PBE0-D3(BJ)//ωB97X-D3(BJ) gives the entrance-channel complex of the gas-phase CH3CH2OH + Si(NH2)(OSiH3)3 → NH3 + Si(OSiH3)3(OCH2CH3) reaction (singlet; second reactant: a molecular model of an amino group on oxide; surface modeled: silicon oxynitride) (remark: not checked against measurements) a relative enthalpy ΔH at 298 K (isolated reactants taken as zero) of -31.1 kJ/mol. PW6B95-D3(BJ)//ωB97X-D3(BJ) predicts that the product complex of the gas-phase ligand exchange TiBr4 + AlH(CH3)2 → TiHBr3 + Al(CH3)2Br (singlet) (remark: not checked against measurements) has a relative enthalpy ΔH at 298 K (isolated reactants taken as zero) of -79.6 kJ/mol. ωB97M-V//ωB97X-D3(BJ) gives the reactant complex of the gas-phase oxidative addition Ir(EtCp) + CH3OH → IrH(CH3O)(EtCp) (triplet) (remark: not checked against measurements; strong spin-orbit coupling is left out) a relative enthalpy ΔH at 298 K (isolated reactants taken as zero) of -103.5 kJ/mol. ωB97M-V//ωB97X-D3(BJ) gives the reactant-complex minimum on the gas-phase potential energy surface for Si(OCH3)3(CH2CH2CH3) + cyclo[OSiH2OSiH2OSiH2OSiH2] → Si(OCH3)2(CH2CH2CH3)(OSiH2OSiH2OSiH2OSiH2OCH3) (singlet; second reactant: a molecular model of a siloxane ring of four Si; surface modeled: silica) (remark: not checked against measurements) a relative enthalpy ΔH at 298 K (isolated reactants taken as zero) of -46.9 kJ/mol. PW6B95-D3(BJ)//ωB97X-D3(BJ) gives the product complex for the gas-phase silylation reaction Rh(CH2CHCH2)3 + SiH4 → Rh(CH2CHCH2)2(SiH3) + CH3CHCH2 (singlet) (remark: not checked against measurements) a relative enthalpy ΔH at 298 K (isolated reactants taken as zero) of -78.6 kJ/mol. ωB97M-V//ωB97X-D3(BJ) gives an intermediate of the gas-phase silylation Rh(acac)(cod) + SiH4 → Rh(SiH3)(cod) + Hacac (singlet, whose only reacting bonds are the old Rh-O and the new Rh-Si; Hacac: acetylacetone (enol), acac: acetylacetonate, cod: 1,5-cyclooctadiene) (remark: not checked against measurements) a relative enthalpy ΔH at 298 K (isolated reactants taken as zero) of 14.1 kJ/mol. ωB97M-V//ωB97X-D3(BJ) predicts that the complex between the products NbF4I and HF of the gas-phase NbF5 + HI protolysis (singlet) (remark: not checked against measurements) has a relative enthalpy ΔH at 298 K (isolated reactants taken as zero) of 18.4 kJ/mol. PBE0-D3(BJ)//ωB97X-D3(BJ) gives the product complex of the gas-phase ligand exchange Ti(CH3)2Cp2 + AlH3 → TiH(CH3)Cp2 + AlH2(CH3) (singlet) (remark: not checked against measurements) a relative enthalpy ΔH at 298 K (isolated reactants taken as zero) of -129.4 kJ/mol. ωB97M-V//ωB97X-D3(BJ) predicts that the precursor complex in the gas-phase ligand metathesis of RhF6 with BH3 giving RhHF5 and BH2F (quartet) (remark: not checked against measurements) has a relative enthalpy ΔH at 298 K (isolated reactants taken as zero) of -234.9 kJ/mol. r²SCAN-D4//ωB97X-D3(BJ) gives the product complex of the gas-phase reaction Si(CH3)3(NHSi(CH3)3) + Si(O)(OSiH3)3 → Si(CH2)(CH3)2(NHSi(CH3)3) + Si(OH)(OSiH3)3 (doublet; second reactant: a molecular model of a non-bridging oxygen, which is an Si-O radical; surface modeled: silica) (remark: not checked against measurements) a relative enthalpy ΔH at 298 K (isolated reactants taken as zero) of -131.2 kJ/mol. ωB97M-V//ωB97X-D3(BJ) predicts that the product complex for the gas-phase ligand-exchange reaction AlF3 + Zn(C2H5)2 → Al(C2H5)F2 + Zn(C2H5)F (singlet) (remark: not checked against measurements) has a relative enthalpy ΔH at 298 K (isolated reactants taken as zero) of -132.4 kJ/mol. PBE0-D3(BJ)//ωB97X-D3(BJ) predicts that the reactant complex of the gas-phase reaction HN(CH3)2 + Si(O)(OSiH3)2 → Si(OH)(OSiH3)2(N(CH3)2) (singlet; second reactant: a molecular model of a silanone, which is an Si=O; surface modeled: silica) (remark: not checked against measurements) has a relative enthalpy ΔH at 298 K (isolated reactants taken as zero) of -171.0 kJ/mol. r²SCAN-D4//ωB97X-D3(BJ) predicts that the product complex of the gas-phase reaction Ru(C2H5)Cp(CO)2 + SiH(OSiH3)3 → RuHCp(CO)2 + Si(OSiH3)3(CH2CH3) (singlet; second reactant: a molecular model of a hydride; surface modeled: silica) (remark: not checked against measurements) has a relative enthalpy ΔH at 298 K (isolated reactants taken as zero) of -99.4 kJ/mol. ωB97M-V//ωB97X-D3(BJ) predicts that the precursor complex in the gas-phase ligand metathesis of MoCl5 with AlH(CH3)2 giving MoHCl4 and Al(CH3)2Cl (doublet) (remark: not checked against measurements) has a relative enthalpy ΔH at 298 K (isolated reactants taken as zero) of -37.7 kJ/mol. ωB97M-V//ωB97X-D3(BJ) gives the reactant complex of the gas-phase reaction Hf(CH3O)(MeCp)2(CH3) + HOSiH2OSiH2OH → Hf(OSiH2OSiH2OH)(CH3O)(MeCp)2 + CH4 (singlet; second reactant: a molecular model of a pair of neighbouring silanols; surface modeled: silica) (remark: not checked against measurements) a relative enthalpy ΔH at 298 K (isolated reactants taken as zero) of -58.9 kJ/mol. r²SCAN-D4//ωB97X-D3(BJ) predicts that the encounter complex in the gas-phase formation of Si(OH)(OSiH3)2(NHC6H5) from C6H5NH2 and Si(O)(OSiH3)2 (singlet; second reactant: a molecular model of a silanone, which is an Si=O; surface modeled: silica) (remark: not checked against measurements) has a relative enthalpy ΔH at 298 K (isolated reactants taken as zero) of -131.2 kJ/mol. PW6B95-D3(BJ)//ωB97X-D3(BJ) predicts that the prereaction complex for the ligand exchange InF3(g) + SiH3N(CH3)2(g) → In(N(CH3)2)F2(g) + SiH3F(g) (singlet) (remark: not checked against measurements) has a relative enthalpy ΔH at 298 K (isolated reactants taken as zero) of -131.2 kJ/mol. r²SCAN-D4//ωB97X-D3(BJ) predicts that the reactant complex of the gas-phase oxidative addition Rh(CH2CHCH2)(CO) + H2O → RhH(CH2CHCH2)(OH)(CO) (singlet) (remark: not checked against measurements) has a relative enthalpy ΔH at 298 K (isolated reactants taken as zero) of -72.8 kJ/mol. PBE0-D3(BJ)//ωB97X-D3(BJ) gives the reactant-side complex in the gas-phase protolytic ligand exchange TaCl5 + (CH3)2NNH2 → Ta(CH3N(CH3)NH)Cl4 + HCl (singlet) (remark: not checked against measurements) a relative enthalpy ΔH at 298 K (isolated reactants taken as zero) of -110.6 kJ/mol. PBE0-D3(BJ)//ωB97X-D3(BJ) gives the reactant complex of the gas-phase ligand exchange NiCp2 + AlH3 → NiHCp + AlH2Cp (triplet) (remark: not checked against measurements) a relative enthalpy ΔH at 298 K (isolated reactants taken as zero) of -19.6 kJ/mol. r²SCAN-D4//ωB97X-D3(BJ) gives the product complex for the gas-phase silylation reaction InF3 + Si2H6 → In(SiH3)F2 + SiH3F (singlet) (remark: not checked against measurements) a relative enthalpy ΔH at 298 K (isolated reactants taken as zero) of -191.5 kJ/mol. PBE0-D3(BJ)//ωB97X-D3(BJ) predicts that the product complex for the gas-phase ligand-exchange reaction NbBr5 + AlH3 → NbHBr4 + AlH2Br (singlet) (remark: not checked against measurements) has a relative enthalpy ΔH at 298 K (isolated reactants taken as zero) of -183.4 kJ/mol. ωB97M-V//ωB97X-D3(BJ) (ωB97X-V for some structures) predicts that the product complex (PC) of WF6(g) + Si(OSiH3)3(g) → WF5(g) + SiF(OSiH3)3(g) (doublet; second reactant: a molecular model of an E′ centre, which is a threefold Si with an unpaired electron; surface modeled: silica) (remark: not checked against measurements; strong spin-orbit coupling is left out) has a relative enthalpy ΔH at 298 K (isolated reactants taken as zero) of -310.1 kJ/mol. PW6B95-D3(BJ)//ωB97X-D3(BJ) gives the reactant complex (RC) of the protolysis CuI(g) + HCOOH(g) → Cu(HCOO)(g) + HI(g) (singlet) (remark: not checked against measurements) a relative enthalpy ΔH at 298 K (isolated reactants taken as zero) of -105.4 kJ/mol.